First-principles data

## ZrNiBC (space group P4/nmm)
r2SCAN results
phonon energy ħω below which 50% of the resistivity ρ(77 K) arises: 21 meV

## Ba2IrO3 (space group Immm)
r2SCAN results
phonon energy ħω below which 50% of the resistivity ρ(77 K) arises: 13 meV

## NdPdP (space group P6_3/mmc)
r2SCAN results
phonon energy ħω below which 50% of the resistivity ρ(77 K) arises: 15 meV

## Ta5Mo4Mn (space group P4/mmm)
PBEsol + spin-orbit coupling results
phonon energy ħω below which 50% of the resistivity ρ(77 K) arises: 18 meV

## Y2NiCu (space group Amm2)
r2SCAN results
phonon energy ħω below which 50% of the resistivity ρ(77 K) arises: 12 meV

## LaNi (space group Cmcm)
r2SCAN results
phonon energy ħω below which 50% of the resistivity ρ(77 K) arises: 7.8 meV

## Sr2Sn2AsP (space group P4mm)
PBEsol + spin-orbit coupling results
phonon energy ħω below which 50% of the resistivity ρ(77 K) arises: 8.3 meV

## Sc8As4PS3 (space group R-3m)
r2SCAN results
phonon energy ħω below which 50% of the resistivity ρ(77 K) arises: 22 meV

## rock-salt LaS (space group Fm-3m)
r2SCAN results
phonon energy ħω below which 50% of the resistivity ρ(77 K) arises: 12 meV

## LaPdSn (space group P-62m)
PBEsol + spin-orbit coupling results
phonon energy ħω below which 50% of the resistivity ρ(77 K) arises: 11 meV

## LaIrSi (space group P2_13)
r2SCAN results
phonon energy ħω below which 50% of the resistivity ρ(77 K) arises: 8.2 meV

## BaPd3Zn2 (space group P6/mmm)
r2SCAN results
phonon energy ħω below which 50% of the resistivity ρ(77 K) arises: 11 meV